Task: estimate the vdW-DF result for a (11-20) thin film of GaAlP2 (approximately 8 Å thick, {110} in cubic notation).
Answer: conduction band minimum below the vacuum level 4.2 eV

Task: estimate the PBEsol result for a neutral vacant Cu site in CuAgAl2Se4 (I-4) (supercell size: 32 atoms).
Answer: average outward displacement of the defect's nearest neighbors -0.116 Å and max. displacement of host atoms 0.137 Å